{"compound": "MoS4Ti", "space_group": "Pm, No. 6", "system": "two-dimensional crystal, 2 layers thick", "method": "GGA-PBEsol", "density of states within about 0.2 eV of the Fermi level [states/eV per atom]": 0.552}
{"compound": "AuMg3", "space_group": "P63/mmc, No. 194", "method": "GGA-PBE", "density of states within about 0.2 eV of the Fermi level [states/eV per atom]": 0.293}
{"compound": "MoW6", "space_group": "R-3, No. 148", "method": "PW91", "density of states within about 0.2 eV of the Fermi level [states/eV per atom]": 0.461}
{"compound": "PtSi2Ti", "space_group": "Pmn21, No. 31", "method": "PBE+rVV10L", "density of states within about 0.2 eV of the Fermi level [states/eV per atom]": 0.352}
{"compound": "Ge4ScV", "space_group": "F222, No. 22", "method": "DFT-LDA", "density of states within about 0.2 eV of the Fermi level [states/eV per atom]": 0.449}
{"compound": "CHf5N4(110) surface", "space_group": "I4/m, No. 87", "system": "film 5.1 angstroms in thickness", "method": "vdW-DF-cx", "density of states within about 0.2 eV of the Fermi level [states/eV per atom]": 0.235}
{"compound": "WMoTe4", "space_group": "Pmn21", "system": "sheet, 1 layer", "method": "PBE+D3(BJ)", "density of states within about 0.2 eV of the Fermi level [states/eV per atom]": 0.199}
{"compound": "FeSi-type chromium monosilicide(001) surface", "system": "film 4.5 angstroms in thickness", "method": "r²SCAN", "remark": "doubtful", "density of states within about 0.2 eV of the Fermi level [states/eV per atom]": 0.474}
{"compound": "Au2Ni3(10-11) surface", "space_group": "R-3m, No. 166", "system": "film 4.7 angstroms in thickness", "method": "GGA-PBEsol", "density of states within about 0.2 eV of the Fermi level [states/eV per atom]": 1.643, "spin polarisation near the Fermi level [%]": -72.56, "largest spin moment on one atom [μB]": 0.799}
{"compound": "B2 CoFe", "space_group": "Pm-3m, No. 221", "experimental value": "ordered moment = 2.9 μB (for Fe)", "method": "GGA-PBE", "density of states within about 0.2 eV of the Fermi level [states/eV per atom]": 0.689, "mean Fermi velocity [10⁵ m/s]": 3.572, "spin polarisation near the Fermi level [%]": -57.22, "largest spin moment on one atom [μB]": 2.805}
{"compound": "MnP-type WP", "space_group": "Pnma", "method": "PBE+rVV10L", "density of states within about 0.2 eV of the Fermi level [states/eV per atom]": 0.415}
{"compound": "pyrite-type nickel disulphide(110) surface", "system": "film 5.9 angstroms in thickness", "method": "r²SCAN", "density of states within about 0.2 eV of the Fermi level [states/eV per atom]": 0.657}
{"compound": "1T-titanium(IV) selenide", "system": "two-dimensional crystal, 4 layers thick", "method": "SCAN", "density of states within about 0.2 eV of the Fermi level [states/eV per atom]": 0.225}
{"compound": "WC-type chromium monocarbide(11-20) surface", "space_group": "P-6m2, No. 187", "system": "film 6.7 angstroms in thickness", "method": "optB88-vdW", "remark": "doubtful", "density of states within about 0.2 eV of the Fermi level [states/eV per atom]": 0.643}
{"compound": "GaInNSb", "space_group": "Cm, No. 8", "system": "two-dimensional crystal, 2 layers thick", "method": "r2SCAN+rVV10+SOC", "density of states within about 0.2 eV of the Fermi level [states/eV per atom]": 0.223}
{"compound": "CHf2N", "space_group": "Pmmn, No. 59", "method": "DFT-LDA", "density of states within about 0.2 eV of the Fermi level [states/eV per atom]": 0.188}
{"compound": "S4VW", "space_group": "C2/m, No. 12", "system": "two-dimensional crystal, 1 ML", "method": "optB88-vdW", "density of states within about 0.2 eV of the Fermi level [states/eV per atom]": 0.510}
{"compound": "C2WZr", "space_group": "P-6m2, No. 187", "method": "optB88-vdW", "density of states within about 0.2 eV of the Fermi level [states/eV per atom]": 0.640, "mean Fermi velocity [10⁵ m/s]": 3.058}
{"compound": "Al4TaTi", "space_group": "Amm2, No. 38", "method": "GGA-PBEsol", "density of states within about 0.2 eV of the Fermi level [states/eV per atom]": 0.424}
{"compound": "Ge3LiSr2(010) surface", "space_group": "Pnnm, No. 58", "system": "film 11.7 angstroms in thickness", "method": "GGA-PBE", "density of states within about 0.2 eV of the Fermi level [states/eV per atom]": 0.182}
{"compound": "CdNiSn2", "system": "(10-10)-oriented film, thickness: approx. 7 Å, indexing: ordered cell, substitution: Pb for outermost Sn", "method": "GGA-PBE", "density of states within about 0.2 eV of the Fermi level [states/eV per atom]": 0.741}
{"compound": "rhombohedral elemental antimony(11-20) surface", "system": "film 8.7 angstroms in thickness", "method": "GGA-PBEsol", "remark": "doubtful", "density of states within about 0.2 eV of the Fermi level [states/eV per atom]": 0.200}
{"compound": "Si2Th3(101) surface", "space_group": "P4/mbm, No. 127", "system": "film 3.6 angstroms in thickness", "method": "r2SCAN+SOC", "density of states within about 0.2 eV of the Fermi level [states/eV per atom]": 1.207}
{"compound": "BaIn4", "space_group": "I4/mmm", "system": "(100) surface, 9.9 Å film", "method": "r²SCAN", "density of states within about 0.2 eV of the Fermi level [states/eV per atom]": 0.481}
{"compound": "1T-CNb2S2", "space_group": "P-3m1, No. 164", "system": "two-dimensional crystal, 3 layers thick", "method": "PBE+rVV10L", "density of states within about 0.2 eV of the Fermi level [states/eV per atom]": 0.279}
{"compound": "Si4TaTi(010) surface", "space_group": "P21/m, No. 11", "system": "film 5.4 angstroms in thickness", "method": "DFT-LDA", "density of states within about 0.2 eV of the Fermi level [states/eV per atom]": 0.506}
{"compound": "GaSb (gallium(III) antimonide)", "space_group": "I-4m2, No. 119", "method": "DFT-LDA", "density of states within about 0.2 eV of the Fermi level [states/eV per atom]": 0.392, "mean Fermi velocity [10⁵ m/s]": 11.90}
{"compound": "Al6In", "space_group": "C2/m, No. 12", "method": "GGA-PBE", "density of states within about 0.2 eV of the Fermi level [states/eV per atom]": 0.397}
{"compound": "Ge2NiZr(100) surface", "space_group": "Pmn21, No. 31", "system": "film 7.8 angstroms in thickness", "method": "GGA-PBEsol", "density of states within about 0.2 eV of the Fermi level [states/eV per atom]": 0.464}
{"compound": "AsNbSi", "system": "(100)-oriented film, thickness of about 10 Å, with substitution of the outermost As by Sn", "method": "GGA-PBEsol", "density of states within about 0.2 eV of the Fermi level [states/eV per atom]": 0.503}
{"compound": "AuCoSi2(010) surface", "space_group": "Pmc21, No. 26", "system": "film 18.1 angstroms in thickness", "method": "GGA-PBE", "density of states within about 0.2 eV of the Fermi level [states/eV per atom]": 0.519}
{"compound": "C49 titanium disilicide(001) surface", "space_group": "Cmcm, No. 63", "system": "film 8.9 angstroms in thickness", "method": "GGA-PBE", "density of states within about 0.2 eV of the Fermi level [states/eV per atom]": 0.344}